CoTi3Si4 (Pm, monoclinic) / PET-OMat-S (machine-learned potential) / formation energy from the elements: -0.57 eV/atom